Simulation summary

compound	symmetry	case	method	remark	result
m-HfO2	-	barium replacing hafnium paired with fluorine replacing oxygen (Ba_Hf–F_O), on the O site with 3 Hf neighbours at a mean 2.08 Å, net spin 1 μB at charge -2 and 0 μB at charge -3	r²SCAN	it has rearranged away from the named sites; one charge is never the lowest (negative U); one charge would lose its carrier to a band; such energies were too low in their lab check	vertical photoionisation energy for electron release from charge state -3 0.68 eV
low-density amorphous InGaZnO4 (5.24 g/cm³)	-	O atom (bonded to 2 In, 1 Ga and 1 Zn; to 1 In, 1 Ga and 1 Zn without the defect; 3.53 Å from the defect) at an O vacancy with one H 2.5 Å away (charge -1; as H on metal; the missing O was bonded to 1 In and 2 Zn; the metals nearest to the vacant site are Zn at 1.2 Å, In at 1.9 Å, Zn at 2.8 Å, Ga at 3.1 Å and Ga at 3.4 Å)	r²SCAN	such values missed their lab check; a learned potential made the glass; metals trap two of the electrons, and in HSE06 such forms are almost never as stable as charge +1; the sign means little, as η is near 1	C_Q(¹⁷O) 2.33 MHz; asymmetry parameter of the nuclear quadrupole interaction 0.92
surface reaction CH3CH2OH* → CH3CHOH* + H* over Ru(0001) at a chd coverage of 1.9 per nm²	-	1.59 nm² cell, chd: 1,3-cyclohexadiene	harmonic transition-state theory on RPBE//rev-vdW-DF2	any barrier to entering the layer is left out	base-10 logarithm of the reaction probability per incident gas molecule at 300 °C, if not blocked by the layer -13.9
clean TiO2 anatase (101)	-	ordered monolayer of the carboxylic acid C7H5F9O2 (R-COOH → RCOO* + H*, R = 1H,1H,2H,2H-perfluorohexyl, H* on a surface anion), 2.58 molecules per nm², 1 per cell	BEEF-vdW on rev-vdW-DF2 geometries	not checked against measurements	reaction energy per molecule relative to the uncoated surface and gas-phase molecules (negative = favorable) -1.45 eV
amorphous TiSi2O6	-	one CO2 molecule, at one cell's bottleneck, in a ring of 3 Ti, 5 Si and 8 O atoms, centred 2.22 Å from the nearest atom of the undisturbed glass, closest contact O to O 2.50 Å	PBE0-D3(BJ) on r2SCAN+rVV10 geometries	not checked against measurements; a learned potential made the glass; bonds of the glass change; for the intact gas, which may also react with the glass; counted from a lower form of the glass	overall permeation barrier along the optimal minimum-energy path (MEP) through the glass, referenced to the isolated gas species 1.26 eV; activation energy for diffusion, from the most stable site to the top of the easiest path through the glass 1.44 eV
hafnon (HfSiO4)	-	phosphorus replacing silicon paired with the hafnium vacancy (P_Si–V_Hf), charge 0, spin 1/2, about C1 symmetry, nucleus: O with 1 Si at 1.61 Å and 2 Hf at 2.12 to 2.28 Å, 2.75 Å from the atom with the most spin	HSE06	this charge is never the stable one	isotropic hyperfine interaction with the oxygen-17 nucleus -1.08 MHz; ¹⁷O dipolar hyperfine coupling T (A∥ = a_iso + 2T) -4.06 MHz; ¹⁷O quadrupolar coupling constant CQ -2.88 MHz; nuclear quadrupole coupling asymmetry η 0.87; Voronoi atomic spin population ρ 0.020 electrons; p contribution to the site's PAW-sphere spin magnetisation 0.019 electrons
GaN(0001) covered with ¾ Cl per top-layer Ga	-	one impact of a neutral 15 eV Ar atom, incident along the normal, aimed at a point 0.1 Å from the middle of the widest gap between the top atoms, on a line that passes 0.89 Å from Ga 0.1 Å below the top and 0.96 Å from N 0.7 Å below the top, slab at 0 K, depths below the host's highest atom, negative above it	r2SCAN molecular dynamics	one trajectory, not a mean	shortest projectile–atom distance in the 1.3 fs snapshot 3.69 Å; shortest projectile–atom distance in the 8.9 fs snapshot 3.19 Å; shortest projectile–atom distance in the 16.6 fs snapshot 2.75 Å; shortest projectile–atom distance in the 24.7 fs snapshot 2.44 Å; shortest projectile–atom distance in the 33.5 fs snapshot 2.35 Å; shortest projectile–atom distance in the 43.6 fs snapshot 2.00 Å
wurtzite AlN	P63mc	C on N's site next to Zn on Al's site, in its lowest form at each charge	r²SCAN	the pair may not be bound; not checked against measurements	relaxation volume at charge -2, Fermi level at the top of the valence band 8.5 Å^3; relaxation volume for q = -2, EF at the CBM -5.0 Å^3; dΔE_f/dε for (001) in-plane biaxial strain (positive in tension), q = -2, εF = 0 at the VBM -408 meV/%; rate of change of formation energy with axial tensile strain, stress applied along [100] only, charge -2, electron chemical potential at the valence band maximum -146 meV/%
hydroxylated (101) face of α-cristobalite SiO2 with 4.9 OH nm⁻² present as single silanols	-	band of the O-H stretch of weakly hydrogen-bonded OH bonded to Si (one mode per cell) at the reacting site after the step O-Hf(OMe)3* + H2S → O-Hf(OMe)2(SH)* + MeOH (earlier: Hf(OMe)4 monomer binds at O-H and loses OMe as MeOH), 1.6 nm² cell	r2SCAN+rVV10	the product may have lower forms	average length of the bonds undergoing the stretching vibration 0.969 Å; Cartesian harmonic force constant k coupling the two atoms along their bond 45.8 eV/Å²; H···S hydrogen bond distance 2.47 Å
TaN (tantalum nitride)	P-62m	one excess Cu atom, having taken the site of one N, which it pushed off	r²SCAN	-	QTAIM atomic charge q(Cu) -0.78 e; μ(Cu) 0 Bohr magnetons; relaxation volume ΔV_rel 15.7 Å^3; shortest Cu-N interatomic distance 1.94 Å; shortest Cu-Ta interatomic distance 2.27 Å
interstitial H near the interface of GeO2 on Ge(001)	-	0.3 Å into the amorphous GeO2 from interface 2, bonded to 1 O at charge +1, bonded to 1 Ge at charge -1	HISS	one site in one model; one charge is only metastable; its rebonding leaves an atom further out short of a bond; the same calculation in HSE06 missed its lab check	(+1/0) charge transition level above the Ge VBM 1.58 eV; (+1/-1) charge transition level above the Ge VBM 1.09 eV
a-GaZnO (Ga:Zn = 2:1)	-	O atom (bonded to 2 Ga and 1 Zn; 2.81 Å from the defect) at an O vacancy (charge +2; the missing O was bonded to 3 Ga and 1 Zn; nearest metals Ga at 2.4 Å, Ga at 2.4 Å, Ga at 2.5 Å, Zn at 2.7 Å and Zn at 3.0 Å)	r²SCAN	such values missed their lab check; a learned potential made the glass; includes a lasting rearrangement of the glass	C_Q(¹⁷O) -5.42 MHz; asymmetry parameter of the nuclear quadrupole interaction 0.67
a-GaZnO (Ga:Zn = 1:2)	-	O atom (bonded to 1 Ga and 3 Zn; 3.85 Å from the defect) at an O vacancy (charge +2; the missing O was bonded to 1 Ga and 3 Zn; nearest metals Zn at 2.1 Å, Ga at 2.3 Å, Zn at 2.5 Å, Zn at 2.7 Å and Zn at 2.9 Å)	r²SCAN	such values missed their lab check; a learned potential made the glass; includes a lasting rearrangement of the glass; the sign means little, as η is near 1	C_Q(¹⁷O) 3.07 MHz; asymmetry parameter of the nuclear quadrupole interaction 0.90
gaseous Cr(CO)5(SMe2)	-	name: pentacarbonyl(dimethyl sulfide)chromium	ωB97M-V without VV10//ωB97X-D3(BJ)	-	dipole moment 4.93 D
aqueous Si-N scission with the H3PO4/H3O⁺ pair as the etchant (Si(CH3)(NH2)2-NHSiH3 cluster for SiCN)	-	3 further explicit waters, etchant at 1 mol/L, its parts already together, associative path	r2SCAN-D4/SMD//B3LYP-D4	this method missed its lab check; probably overstates the barrier, as another protonated group would leave first; ωB97M-V's Si-N barriers are far below those from measured etch rates	Gibbs free energy of activation ΔG‡ at 25 °C for the greatest climb from the reactants or any previously reached minimum 43.2 kJ mol⁻¹; per-bond log10 TST rate (rate in s⁻¹) for 1 M preassociated etchant at T = 25 °C 5.2
the gas-phase dissociative electron attachment e⁻ + WCl4(OiPr)2 → WCl3(OiPr)2⁻ + Cl	-	-	B2GP-PLYP-D3(BJ)//ωB97X-D3(BJ)	not checked against measurements	0 K thermochemical threshold energy 0.72 eV
interstitial H near the β-Ga2O3(-201)/a-Al2O3 interface	-	4.7 Å into the amorphous Al2O3 from interface 1, bonded to 1 O at charge +1, bonded to 2 Al at charge -1	HSE06	one site in one model; one charge is only metastable; the glass itself may hold the carrier; its depth differs with its charge; this method missed its lab check; includes rebonding	mass-weighted distortion ΔQ (+1/-1) 7.3 amu^½ Å
a-In–Ga–Zn–O with cation ratio In:Ga:Zn = 1:1:4	-	O atom (bonded to 1 In and 3 Zn; 3.29 Å from the defect) at an O vacancy (charge 0; the missing O was bonded to 1 In and 2 Zn; nearest metals Zn at 1.6 Å, Zn at 1.7 Å, In at 1.8 Å, Zn at 2.8 Å and In at 3.0 Å)	LAK on r2SCAN geometries	such values missed their lab check; a learned potential made the glass	C_Q(¹⁷O) -1.27 MHz
aqueous reaction of HF with the Si model cluster SiH3-SiH3 that cleaves its Si–Si bond	-	1 further explicit water, etchant at 1 mol/L, direct path with no adduct	DLPNO-CCSD(T)/CBS//B3LYP-D4 plus ωB97M-V/SMD solvation	this method missed its lab check; the change with temperature is unreliable; a structure keeps a stray imaginary mode	log10 of the Eyring rate constant per bond (s⁻¹) at 80 °C and 1 M etchant -11.8
near-interface Ge vacancy in SiO2/Si0.5Ge0.5(001) (Si0.5Ge0.5 pseudomorphic to Si)	-	9.1 Å into the Si0.5Ge0.5 from interface 2, at a site bonded to 2 Ge + 2 Si, Fermi level at the VBM of Si0.5Ge0.5, against Ge	r²SCAN	one site in one model; not checked against measurements	formation energy (q = +1) 3.72 eV; formation energy (q = 0) 3.28 eV; formation energy (q = -3) 4.33 eV; formation energy (q = -4) 5.38 eV
Si	Fd-3m	O on Si's site at the 30° Shockley partial, Burgers vector 1/6⟨112⟩, line along ⟨110⟩, glide plane (111), core structure: glide set, with its core atoms paired along the line, one defect per 15.4 Å of line	HSE06 on r2SCAN geometries	the same calculation in r2SCAN missed its lab check	Eb to the dislocation (Eb > 0 attractive), EF − E_VBM = 0.16 eV 1.87 eV; Eb to the dislocation (Eb > 0 attractive), EF − E_VBM = 1.11 eV 1.58 eV
a-HfAl2O5	-	reaction Al-O + H2 → Al-H + H-O of one molecule with one Al-O bond, at one 1.79 Å bond picked as typical, with the attacked Al bonded to 4 O, and the leaving O to 2 Al and 2 Hf at angles of 107°, 109° and 110° to the bond	PBE0-D3(BJ) on r2SCAN+rVV10 geometries	the same calculation in r2SCAN+rVV10 missed its lab check on reaction energies; a learned potential made the glass; other bonds change too; the search is unsure in glasses with a metal; the attacked bond doesn't fully break	energy change on reaction, starting from the free gas and the gas-free glass (negative when favoured) 1.84 eV
Ge(110), with one H on each top Ge atom, after replacing 4.4 H per nm² by Cl	-	reaction H(surface) + 1/2 Cl2(g) → Cl(surface) + 1/2 H2(g), 1.36 nm² cell	r2SCAN+rVV10	this method missed its lab check on metals	average ΔE of reaction over the coverage range from zero to the present coverage -1.65 eV
H-terminated 4H-SiC(000-1) (one H per top C) with 12.2 H per nm² replaced by Cl	-	0.98 nm² cell	r2SCAN+rVV10	a rebuilt layer, which a real surface needn't reach; on the hexagonally stacked one of this polytype's two terraces; this method missed its lab check on level shifts	Ev of the slab's upper half relative to E_vac -5.60 eV; local LUMO energy in the slab's upper half (vacuum level as zero) -3.94 eV